DFT results

When WMoB (Fmmm) is calculated with DFT-r2SCAN, the density ρ is 13.18 g/cm³, the cohesive energy (E_coh) is 6.89 eV/atom and the D(EF) is 0.60 per eV per atom.
When cubic AlW3V4 (Im-3m) (spin-orbit: if heavy) is calculated with Ziman's formula (on r²SCAN's electron-phonon coupling, with PBEsol's spin-orbit correction), the temperature coefficient of resistivity (TCR) due to electron-phonon scattering at room temperature is 0.390 % per K.
We ran r²SCANh on Pb3TiO5 (P21) and found that its theoretical lowest direct bandgap is 3.86 eV, its theoretical band gap in the presence of spin-orbit coupling is 3.44 eV, its density ρ is 7.68 g/cm³ and its signed distance to the hull of all other phases (positive above) is 33 meV per atom.
When hexagonal Cd2La (P6/mmm) is calculated with DFT-PBEsol, the formation energy is -0.38 eV/atom.
We ran DFT-r2SCAN on orthorhombic ZnSc2N (Cmcm) and found that its rms group velocity of electrons at the Fermi energy is 3.26 10⁵ m/s, its plasma frequency along the a axis is 4.28 eV, its Drude plasma frequency for E ∥ b is 1.35 eV and its plasma frequency along the c axis is 2.18 eV.
When triclinic Ni5Li3O10 (P1) is calculated with r²SCAN+U, the theoretical lowest direct bandgap is 0.71 eV.
When the (100) face of monoclinic TaMgLaCaO6 (P21) is calculated with DFT-r2SCAN, the surface energy is 1.38 J m⁻².
We ran r²SCAN+rVV10 on rhombohedral As3Se2 (R-3m) and found that its bulk modulus B is 42 GPa.
When stannite-type ZnCu2SiTe4 is calculated with DFT-r2SCAN, the formation energy is -0.23 eV/atom.
We ran DFT-r2SCAN on half-Heusler CoNbSb and found that its density ρ is 8.64 g/cm³, its signed distance to the hull of all other phases (positive above) is 160 meV per atom, its cohesive energy (E_coh) is 4.74 eV/atom and its D(EF) is 1.13 per eV per atom. Experiment gives it a density of 8.844 g/cm³ (half-Heusler, polycrystal, from lattice constant, hot pressed at 900 C, X-ray density).
When BeHgSi2As4 (I-4) is calculated with DFT-r2SCAN, the density ρ is 5.49 g/cm³, the signed distance to the hull of all other phases (positive above) is 57 meV per atom and the cohesive energy (E_coh) is 3.27 eV/atom.
We ran DFT-r2SCAN on cubic OsV (Pm-3m) and found that its shear modulus G is 142 GPa and its Young's modulus is 367 GPa.
When cubic ordered Mg0.75Hg0.25Te (P-43m) is calculated with DFT-HSE06, the theoretical lowest direct bandgap is 1.97 eV, the density ρ is 4.77 g/cm³ and the signed distance to the hull of all other phases (positive above) is 8 meV per atom.
When orthorhombic RuY3 (Pnma) is calculated with DFT-PBEsol, the density ρ is 5.94 g/cm³, the signed distance to the hull of all other phases (positive above) is -14 meV per atom and the D(EF) is 0.71 per eV per atom.
When orthorhombic Al3Fe3Mn2 (Immm) is calculated with DFT-r2SCAN, the V/N is 13.1 A^3/atom.
When monoclinic SnBa2Te3 (C2/c) is calculated with DFT-HSE06, the theoretical lowest direct bandgap is 2.27 eV.
We ran DFT-r2SCAN on orthorhombic Ir2Mg2Ge (Immm) and found that its shear modulus G is 56 GPa and its Young's modulus is 148 GPa.
We ran DFT-r2SCAN on hexagonal Sn3GaHf5 (P63/mcm) and found that its net spin moment is 0.00 μB/atom.
We ran r²SCAN+U on monoclinic WNiCa2O6 (P21/c) (remark: without scattering by spins) and found that its lattice thermal conductivity along the a axis at room temperature from the Boltzmann transport equation with r2SCAN+U is 5.07 W/(m·K), its b-axis lattice thermal conductivity κl at room temperature from Boltzmann transport theory at the r²SCAN+U level is 4.67 W/(m·K), its c-axis lattice thermal conductivity at room temperature from the Boltzmann transport equation with r2SCAN+U is 5.23 W/(m·K), its maximum directional κL at room temperature from the r2SCAN+U phonon Boltzmann transport equation is 5.60 W/(m·K) and its κl,avg (300 K, isotopically pure, BTE, r²SCAN+U) is 5.12 W/(m·K).
When the (30-2) surface of Hf3Zr2Si4 (P21/c) is calculated with DFT-r2SCAN, the surface energy is 2.07 J m⁻².
We ran an optimally tuned hybrid on tetragonal Ti2Tb2O5S2 (I4/mmm) (remark: 4f levels left out) and found that its theoretical bandgap energy is 2.45 eV.
We ran r²SCAN+D4 on trigonal divanadium carbide (V2C) (P-3m1) and found that its shear modulus G is 97 GPa and its Young's modulus is 257 GPa.
We ran HSEsol on triclinic SnSr4N4 (P-1) and found that its V/N is 18.7 A^3/atom.
When tetragonal CdAg2GeO4 (I-4) is calculated with DFT-r2SCAN, the density ρ is 6.91 g/cm³, the signed distance to the hull of all other phases (positive above) is 75 meV per atom and the D(EF) is 0.02 per eV per atom.